formula, theory, remark, work of separation [J/m²]
YRh₂(110) on top of Si₂N₂O(110), r2SCAN+rVV10, this method failed a lab check: work of separation, 2.51